First-principles data

[r²SCAN with spin–orbit coupling] monoclinic InSiS3 (C2/m, monoclinic): Seebeck coefficient S of the undoped material at 900 K = -658 μV/K